First-principles data

compound	space group	case	functional	remark	ΔE_sub [eV]
AgBi2S3F	P2_1/m	P incorporated on the S sublattice (6-fold site), 1 in every 12 substituted	vdW-DF3-opt2	-	1.58
Mo3S3Se2Te	P3m1	Sb incorporated on the Te sublattice, 1 in every 4 substituted	HSE06+D3(BJ)	doubtful: it includes the strain energy of another functional's geometry	1.01
IrWO5	Amm2	F incorporated on the O sublattice (next to 2 Ir and 1 W), 1 in every 20 substituted	vdW-DF2	doubtful: it includes the strain energy of another functional's geometry	-0.21
SnSeTe	-	Fe incorporated on the Sn sublattice in a sheet, 1 in every 8 substituted	rev-vdW-DF2	-	-0.11
strontium orthostannate	Cmce	Rh incorporated on the Sn sublattice, 1 in every 4 substituted	HSE	-	2.91
NbRh	P4/mmm	Na substituting for Nb, 1 in 16	PET-OMat-S (machine-learned potential)	-	2.00
BaMg2Ga6	Immm	K incorporated on the Ba sublattice, 1 in every 4 substituted	r²SCAN	-	1.46
CaPt3PdB	P6/mmm	Au incorporated on the Pd sublattice, 1 in every 6 substituted	HSE	-	-0.14
w-boron nitride	P6_3mc	Cl incorporated on the N sublattice, 1 in every 36 substituted	SevenNet-l3i5+D3(BJ) (machine-learned potential)	-	4.58
ordered TaNiGe0.5Si0.5	Pmc2_1	Al incorporated on the Si sublattice, 1 in every 4 substituted	optPBE-vdW	doubtful: it includes the strain energy of another functional's geometry	0.79
ZrNb3C2N2	P4/mmm	Hf incorporated on the Zr sublattice, 1 in every 4 substituted	SevenNet-0 (machine-learned potential)	-	-0.36
Cu3Au-type TiPt3	-	Ir incorporated on the Ti sublattice, 1 in every 8 substituted	vdW-DF3-opt2	doubtful: it includes the strain energy of another functional's geometry	4.16
MoPd9Ag2	P4/mmm	In incorporated on the Ag sublattice, 1 in every 4 substituted	GGA-PBEsol	-	-1.79
L12 AuCu3	-	Sc incorporated on the Au sublattice, 1 in every 8 substituted	SG4	doubtful	-0.20
Zr5Si3N	P6_3/mcm	Mo incorporated on the Zr sublattice (8-fold site), 1 in every 20 substituted	vdW-DF3-opt1	doubtful: it includes the strain energy of another functional's geometry	0.28
Pd4Ag5	C2/m	Pt incorporated on the Pd sublattice (next to 8 Ag and 4 Pd), 1 in every 16 substituted	SG4	doubtful: it includes the strain energy of another functional's geometry	0.20
distrontium cuprate	Immm	Na incorporated on the Sr sublattice, 1 in every 10 substituted	r²SCAN	-	2.94
Ni3Au3Te8	R-3m	Bi incorporated on the Au sublattice (6-fold site), 1 in every 6 substituted	r2SCAN+SOC	doubtful: it includes the strain energy of another functional's geometry	0.59
pentatungsten trisilicide	C2/c	Re incorporated on the W sublattice (6-fold site), 1 in every 20 substituted	HSE	-	0.01
Sn3Si5C3Ge5	Pm	P incorporated on the Ge sublattice (site 1 of 5), 1 in every 10 substituted	PET-MAD-S 1.6 (machine-learned potential)	-	-0.38
vanadium disilicide	I4/mmm	Ge incorporated on the Si sublattice, 1 in every 18 substituted	PET-OMat-S (machine-learned potential)	-	0.61
Mo3VS4Se4	Imm2	Fe incorporated on the Mo sublattice (next to 4 S and 2 Se), 1 in every 6 substituted	rVV10	-	1.18
Ta2NbW3	C2/m	Mo incorporated on the Ta sublattice (site 2 of 3), 1 in every 12 substituted	HSE	-	-0.11
A15 Ti3Ir	Pm-3n	Ga substituting for Ti, 1 in 24	r2SCAN+SOC	-	-0.31